{"compound": "CaGe4O9", "space_group": "P321", "method": "HSE06", "theoretical minimum direct energy gap [eV]": 5.19, "theoretical fundamental gap including spin–orbit effects [eV]": 5.13, "ρ [g cm⁻³]": 4.57, "energy above the convex hull of competing phases [meV/atom]": 49, "experiment": "CaGe4O9 (hexagonal): density = 4.61 g/cm³"}
{"compound": "tetragonal CaCr4C4", "space_group": "I4/m, tetragonal", "method": "r²SCAN", "ρ [g cm⁻³]": 5.06, "energy above the convex hull of competing phases [meV/atom]": 11, "crystal binding energy relative to isolated atoms [eV per atom]": 5.23, "density of states at the Fermi energy [per eV per atom]": 0.35}
{"compound": "tetragonal HgBeTe2", "space_group": "I-42d, tetragonal", "method": "full matrix elements in PBEsol, on HSE06's bands", "μ_n computed using full matrix elements [cm2/V·s]": 530}
{"compound": "cubic Al8SbAs7", "space_group": "F-43m, cubic", "method": "DD-RSH-CAM with spin-orbit coupling", "theoretical energy gap [eV]": 1.64}
{"compound": "NdFe2Ge2", "space_group": "I4/mmm", "system": "(103) surface", "method": "r²SCAN", "work function Φ [eV]": 3.87}
{"compound": "Ca6RhPt", "space_group": "P-31c", "method": "r²SCAN", "heat of formation [eV per atom]": -0.44}
{"compound": "monoclinic Sr(SCN)2 (strontium thiocyanate)", "space_group": "C2/c, monoclinic", "method": "r²SCAN+rVV10", "compression modulus [GPa]": 30}
{"compound": "Mg2HgZnSe4", "space_group": "I-42m", "method": "r²SCAN+rVV10", "compression modulus [GPa]": 55}
{"compound": "orthorhombic Y2NiAu", "space_group": "Amm2, orthorhombic", "method": "r²SCAN", "volume [Å^3/atom]": 22.1}
{"compound": "monoclinic Nb3MoSe8", "space_group": "Pm, monoclinic", "method": "isotropic Eliashberg theory in PBEsol", "isotropic Eliashberg T_c [K]": 12.2}
{"compound": "beta1-NiZn", "space_group": "P4/mmm, tetragonal", "method": "r²SCAN", "ρ [g cm⁻³]": 8.90, "energy above the convex hull of competing phases [meV/atom]": -50, "crystal binding energy relative to isolated atoms [eV per atom]": 3.29, "density of states at the Fermi energy [per eV per atom]": 0.27}
{"compound": "zinc blende GeSi", "method": "r²SCAN", "hydrostatic piezoelectric coefficient d_h [pC/N]": 0.0, "largest shear piezoelectric strain constant [pC/N]": 0.5, "maximum thickness-shear electromechanical coupling coefficient k² [%]": 0.0, "thin-film sensor figure of merit (FOM) under substrate clamping [GV/m]": 0.32}
{"compound": "rhombohedral LiSb2Te4", "space_group": "R-3m, rhombohedral", "method": "optB86b-vdW", "magnetic moment [Bohr magnetons per atom]": 0.00}
{"compound": "orthorhombic CaCoSi2", "space_group": "Cmcm, orthorhombic", "system": "(110) slab, spin-unpolarized", "method": "r²SCAN", "work function Φ [eV]": 2.89}
{"compound": "Ti2ON2", "space_group": "P1", "method": "r²SCAN+rVV10", "heat of formation [eV per atom]": -2.20}
{"compound": "TlGaTe2", "space_group": "I4/mcm", "system": "(100) surface", "method": "r²SCAN", "E_surf [J m⁻²]": 0.19}